Computed values

Task: estimate the DFT (PBEsol) result for intermetallic Ti4MnPd3 (P4/mmm, No. 123).
Answer: ΔE_f -0.52 eV per atom

Q: What does DFT (PBEsol) give for BaCaPt (P4/nmm)?
A: The ΔE_f is -0.63 eV per atom.